Computed values

We ran r2SCAN+rVV10 on MgO₂H₂(0001) covered by GaAs(111)B and found that its interfacial work of separation is 0.670 J/m^2, its smallest cross-interface atomic separation is 2.00 Å and its interfacial dipole is 3.69 eV.

We ran r2SCAN+rVV10 on GeS(001) covered by Bi₂Te₂S(0001), lattice match 2 and found that its interfacial work of separation is 0.225 J/m^2, its smallest cross-interface atomic separation is 3.32 Å and its interfacial dipole is -0.131 eV.